First-principles data

| Crystal | System | Theory | Remark | Result |
|---|---|---|---|---|
| clean anatase-TiO₂(101) slab | C atom (in C3H9Si; bonded to 3 H and Si; one of 3 alike) of the adsorbed product of the step SiMe3(NMe2) → SiMe3* + NMe2*, areal coverage of 0.86 per square nanometer | PBEsol ΔSCF on r2SCAN+rVV10 geometries | not checked against measurements; the product may have lower forms | C 1s core-level shift relative to C bonded to 3 H and one Si in gas-phase SiMe3(NMe2) -0.21 eV |
| clean Ir(111) | C atom (bonded to O, and to Ir of the surface) of intact adsorbed CO, areal coverage of 0.98 per square nanometer | PBEsol ΔSCF on r2SCAN+rVV10 geometries | not checked against measurements | C 1s core-level shift (CLS) from C bound to O in gas-phase CO after conversion to the vacuum scale by adding the adsorbate-free surface's work function -4.61 eV |
| low quartz (SiO₂) | carbon–copper complex (C(O)–Cuᵢ), charge -1, atom: C with 3 Si at 1.75 Å, part of the defect | r2SCAN ΔSCF | such values missed their lab check | C 1s core-level binding energy shift relative to substitutional C on the Si site in charge state 0 -11.42 eV; C 1s initial-state CLS vs. C_Si (q = 0) -10.29 eV; final-state contribution to the C 1s core-level shift relative to C on the Si site in charge state 0 -1.13 eV |
| clean m-HfO₂(1̄11) | C atom (in CHO2; bonded to H and 2 O) of reacted HCOOH (split into CHO2 (on Hf) and H (on O)), areal coverage of 0.76 per square nanometer | r2SCAN ΔSCF on r2SCAN+rVV10 geometries | not checked against measurements; other products may be lower; less sure, as electrons probably drifted into a level that the hole pulls down | C 1s XPS peak shift on the binding-energy scale (zero at C bonded to H and 2 O in gas-phase HCOOH) -1.58 eV; final-state (screening) part of the C 1s shift (relative to C bonded to H and 2 O in gaseous HCOOH) -2.20 eV |
| H-terminated Si₀.₅Ge₀.₅(100)-(2×1) (one H per dimer atom) | C atom (bonded to H, C and N; one of 2 alike) of intact adsorbed 1,3-dimethylimidazol-2-ylidene, areal coverage of 0.82 per square nanometer | HSE06 ΔSCF on r2SCAN+rVV10 geometries | not checked against measurements; one random arrangement of the alloy; at best metastable, as a reacted form is lower; a bond of the surface opens; less sure, as electrons probably drifted into a level that the hole pulls down | core-level C 1s binding-energy shift (relative to C bonded to H, C and N in gaseous IMe) 0.80 eV |
| H–Si(111) (one Si–H bond per top-layer atom) | C atom (in C9H24HfN3; bonded to 2 H, N and C; one of 3 alike) of the adsorbed product of the step Si-H* + Hf(NEtMe)4 → Si-Hf(NEtMe)3* + HNEtMe, areal coverage of 0.87 per square nanometer | PBEsol ΔSCF on r2SCAN+rVV10 geometries | not checked against measurements; the product may have lower forms | EB(C 1s) − EB(C 1s of C bonded to 2 H, N and C in gas-phase Hf(NEtMe)4) 0.04 eV |
| clean RuAl(110) | C atom (bonded to H and 2 C, and to Ru and Al of the surface; one of 2 alike) of intact adsorbed (benzene)(1,3-cyclohexadiene)ruthenium, areal coverage of 1.00 per square nanometer | RPBE ΔSCF on r2SCAN+rVV10 geometries | not checked against measurements; partly dissociated, with a bond stretched by over 18%; at best metastable, as a reacted form is lower | core-level C 1s binding-energy shift (relative to C bonded to H, 2 C and Ru in gaseous Ru(C6H6)(chd), 1.41, 1.42 and 2.24 Å from its heavy neighbours, after adding the adsorbate-free surface's work function) -1.21 eV |
| clean Ru(0001) | C atom (in C14H17Ru; bonded to H, 2 C and Ru; one of 5 alike) of the adsorbed product of the step Ru(EtCp)2 → C14H17Ru* + H* (Ru(EtCp)2 dissociates at a C-H bond of an ethyl's CH3), areal coverage of 0.99 per square nanometer | RPBE ΔSCF on r2SCAN+rVV10 geometries | not checked against measurements; the product may have lower forms; the hole is probably overscreened in this small cell; a charge-transfer final state, so the main line may lie higher | C 1s chemical shift ΔEb against C with H, 2 C and Ru neighbours (the heavy ones at 1.43, 1.43 and 2.18 Å) in Ru(EtCp)2 vapour, corrected by adding the work function of the adsorbate-free substrate 0.48 eV |
| clean α-Al₂O₃(0001) | C atom (in C2H6N; bonded to 3 H and N; one of 2 alike) of the adsorbed product of the step SiMe2(NMe2)2 → SiMe2(NMe2)* + NMe2*, areal coverage of 0.73 per square nanometer | r2SCAN ΔSCF on r2SCAN+rVV10 geometries | not checked against measurements; the product may have lower forms | C 1s core-level shift with respect to C bound to 3 H and N in gaseous bis(dimethylamino)dimethylsilane -1.40 eV; initial-state component of the C 1s chemical shift with respect to C with one N and 3 H neighbours in bis(dimethylamino)dimethylsilane vapour -0.60 eV; C 1s core-level shift due to final-state relaxation (reference: carbon attached to 3 H and one N in an isolated SiMe2(NMe2)2 molecule) -0.80 eV |
| Mo(110) with half a monolayer of O adsorbed at three-fold hollows in a (2×1) pattern | C atom (in C8H10O2Ru; bonded to 2 H, C and Ru; one of 2 alike) of reacted tricarbonyl(2,3-dimethylbutadiene)ruthenium (split into C8H10O2Ru (on Mo and O) and CO (on Mo)), areal coverage of 0.89 per square nanometer | PBEsol ΔSCF on r2SCAN+rVV10 geometries | not checked against measurements; other products may be lower | core-level C 1s binding-energy shift (relative to C bonded to 2 H, C and Ru in gaseous Ru(dmbd)(CO)3, after adding the adsorbate-free surface's work function) -0.83 eV |
| β-Si3N4(0001) with 6.0 NH2 and 6.0 NH per nm² | C atom (in C5H7O2, which has no bond to the surface; bonded to H and 2 C) of reacted acetylacetone (enol) (split into C5H7O2 (with no bond to the surface) and H (on N)), coverage 0.67 per nm² | HSE06 ΔSCF on r2SCAN+rVV10 geometries | not checked against measurements; other products may be lower | C 1s XPS chemical shift vs. C bonded to H and 2 C in the free acetylacetone (Hacac) molecule -2.54 eV |
| heterostructure of SiO₂ on 4H-SiC with (112̄0) substrate orientation | C atom (bonded to 1 O at 1.45 Å and 3 Si at 1.86 to 1.92 Å; 2.2 Å from the defect's centre; 0.7 Å into the 4H-SiC from the interface) at a Si dangling bond (backed by three C) with added F (charge 0; 0.2 Å into the 4H-SiC from the interface) in a stack | PBEsol ΔSCF on HSE06 geometries | atoms' shifts narrowly missed their lab check; one small model of the interface | C 1s XPS peak shift toward higher binding energy relative to the mean line inside defect-free 4H-SiC 1.61 eV; C 1s ΔBE (initial-state part, ref. mean BE inside 4H-SiC without the defect) 1.28 eV; core-hole relaxation contribution to the C 1s chemical shift vs. the defect-free 4H-SiC interior average 0.33 eV |
| bare W(110) | C atom (in CO; bonded to O, and to 3 W of the surface) of reacted tricarbonyl(2,3-dimethylbutadiene)ruthenium (split into C8H10O2Ru (on W) and CO (on W)), coverage 0.88 per nm² | r2SCAN ΔSCF on r2SCAN+rVV10 geometries | not checked against measurements; other products may be lower | shift in carbon 1s binding energy, after adding the work function of the surface without adsorbates, from that of carbon bonded to oxygen and ruthenium in Ru(dmbd)(CO)₃ vapor -2.84 eV; initial-state part of the C 1s shift (relative to C bonded to O and Ru in gaseous Ru(dmbd)(CO)3, after adding the adsorbate-free surface's work function) 0.20 eV; final-state (screening) part of the C 1s shift (relative to C bonded to O and Ru in gaseous Ru(dmbd)(CO)3, after adding the adsorbate-free surface's work function) -3.04 eV |
| bare Rh(111) | C atom (in C2H5Ga; bonded to 3 H and C) of reacted GaEt3 (split into C2H5Ga (on Rh) and 2 × C2H5 (on Rh)), coverage 1.01 per nm² | r2SCAN ΔSCF on r2SCAN+rVV10 geometries | not checked against measurements; other products may be lower; the hole is probably overscreened in this small cell; a charge-transfer final state, so the main line may lie higher | C 1s XPS chemical shift from C bound to 3 H and one C in gas-phase Ga(C2H5)3, with the work function of the surface before adsorption added -0.36 eV; final-state (screening) part of the C 1s shift (relative to C bonded to 3 H and C in gaseous GaEt3, after adding the adsorbate-free surface's work function) -1.66 eV |
| clean Cu(111) | C atom (bonded to 3 H and Al; one of 2 alike) of intact adsorbed AlMe3, areal coverage of 1.14 per square nanometer | r2SCAN ΔSCF on r2SCAN+rVV10 geometries | not checked against measurements | C 1s core-level shift with respect to C bound to 3 H and Al in gaseous TMA, after addition of the adsorbate-free surface work function -1.74 eV; initial-state part of the C 1s shift (relative to C bonded to 3 H and Al in gaseous AlMe3, after adding the adsorbate-free surface's work function) 0.58 eV; final-state (screening) part of the C 1s shift (relative to C bonded to 3 H and Al in gaseous AlMe3, after adding the adsorbate-free surface's work function) -2.32 eV |